{"compound": "KGeF3", "system": "slab cut parallel to the (100) plane, ca. 14 Å thick, in the ordered crystal's own setting, outermost K sites occupied by Na", "method": "HSE06", "calculated minimum direct energy gap [eV]": 4.408}
{"compound": "MgCd4S3Se2(11-20) slab", "space_group": "R3m", "system": "t_film = 8.3 Å", "method": "HSE06", "E_vac − E_CBM [eV]": 3.8}
{"compound": "ScInN2", "space_group": "Pmma", "method": "MACE-MPA-0 (machine-learned potential)", "VRH shear modulus G [GPa]": 100.7, "VRH-averaged elastic modulus E [GPa]": 251.2, "ν (Hill average)": 0.247, "longitudinal wave velocity of the polycrystalline aggregate [km/s]": 6.861, "speed of sound (shear waves, polycrystal) [km/s]": 3.974, "Θ_D (elastic) [K]": 570.0}
{"compound": "Ca2YZn3(110) slab", "space_group": "P4/mmm", "system": "t_film = 5.0 Å", "method": "r²SCAN", "mean nearest-neighbour distance [Å]": 2.922, "film thickness t from the outermost nuclear positions [Å]": 2.883, "minimum distance between any two atoms [Å]": 2.854}
{"compound": "CdIn4As4Se", "space_group": "R3m", "system": "Ge(As) defect (site 1 of 4), site fraction 1/16", "method": "GGA-PBEsol", "remark": "doubtful: the moment doesn't fit the electron count, so bands are partly filled on this k-mesh", "net spin magnetization integrated over the cell [μ_B]": 0.630, "max. atomic spin moment m_s [μ_B]": 0.122}
{"compound": "Cr8N", "space_group": "P42/mnm", "method": "HSE06", "calculated band-gap energy [eV]": 0.0}
{"compound": "YPt3P", "space_group": "I4mm", "system": "neutral Y(Pt) defect (12-fold site), 25-atom simulation cell", "method": "WC", "electronic DOS in a window of about ±0.4 eV centered on the Fermi energy [states/eV per atom]": 0.431}
{"compound": "CdSnAt4", "space_group": "P21/m", "method": "LDA", "electron effective mass [m0]": 0.23}
{"compound": "Mn4VFeAl2", "space_group": "P4/mmm", "method": "r²SCAN", "remark": "doubtful", "electronic DOS in a window of about ±0.4 eV centered on the Fermi energy [states/eV per atom]": 0.473, "spin polarization near E_F [%]": -1.50, "max. atomic spin moment m_s [μ_B]": 3.166}
{"compound": "Zr2TaWC4", "space_group": "P2/m", "system": "neutral V(Zr) defect (site 1 of 2), 32-atom supercell, referenced to the pure elements", "method": "r²SCAN", "energy of formation [eV]": 5.4}
{"compound": "Fe4Ni5(010) slab", "space_group": "Immm", "system": "t_film = 8.8 Å", "method": "r²SCAN", "electronic DOS in a window of about ±0.2 eV centered on the Fermi energy [states/eV per atom]": 0.749, "spin polarization near E_F [%]": -58.13, "max. atomic spin moment m_s [μ_B]": 3.169}
{"compound": "TiS3", "system": "sheet", "method": "HSE06", "lattice parameter a [Å]": 3.397, "unit-cell edge length b [Å]": 5.006, "z_max − z_min of the atomic positions [Å]": 5.624}
{"compound": "Ti3NbCo4Si4", "space_group": "Pm", "method": "MACE-MPA-0 (machine-learned potential)", "speed of sound (shear waves, polycrystal) [km/s]": 3.125, "Θ_D (elastic) [K]": 427.6}
{"compound": "CoPdNi(100) slab", "space_group": "C2/m", "system": "t_film = 21.3 Å", "method": "r²SCAN+rVV10", "electronic DOS in a window of about ±0.2 eV centered on the Fermi energy [states/eV per atom]": 0.829, "spin polarization near E_F [%]": -68.14, "max. atomic spin moment m_s [μ_B]": 2.147}
{"compound": "BaSF(100) slab", "space_group": "C2/m", "system": "t_film = 8.8 Å", "method": "vdW-DF3-opt1", "remark": "doubtful: it includes the strain energy of another functional's geometry", "specific surface energy [J/m^2]": 0.8}
{"compound": "Al2NAs", "space_group": "P3m1", "system": "C substituting for N, 1 in 9", "method": "GGA-PBEsol", "electronic DOS in a window of about ±0.4 eV centered on the Fermi energy [states/eV per atom]": 0.127}
{"compound": "Cu2In", "space_group": "Fd-3m", "system": "Mg(In) defect, site fraction 1/8", "method": "r²SCAN+SOC", "remark": "doubtful", "ΔE_sub [eV]": -0.4}
{"compound": "WMo", "system": "(111) film, about 7 Å thick, with Nb for the outermost W", "method": "HISS", "workfunction [eV]": 3.5}
{"compound": "MgCu2", "space_group": "P63/mmc", "system": "(10-10) surface, 8.5 Å film", "method": "r²SCAN+D3(BJ)-ATM", "specific surface energy [J/m^2]": 1.5}
{"compound": "Sr2Mg6Sn3", "space_group": "P-62m", "method": "r²SCAN", "V/N [Å3/atom]": 28}
{"compound": "SrAg2Te2(001) slab", "space_group": "C2/c", "system": "t_film = 10.1 Å", "method": "r²SCAN", "specific surface energy [J/m^2]": 0.2}
{"compound": "Sr2Ag2Ge", "space_group": "C2/c", "system": "(010) surface, 8.9 Å film", "method": "GGA-PBEsol", "electronic DOS in a window of about ±0.2 eV centered on the Fermi energy [states/eV per atom]": 0.458}
{"compound": "Y2RhGa3", "space_group": "P63/mmc", "method": "vdW-DF2", "remark": "doubtful: it includes the strain energy of another functional's geometry", "E_f [eV atom⁻¹]": -0.5}
{"compound": "Zr2Ga(11-20) slab", "space_group": "P63/mmc", "system": "t_film = 9.6 Å", "method": "r²SCAN+rVV10", "workfunction [eV]": 4.1}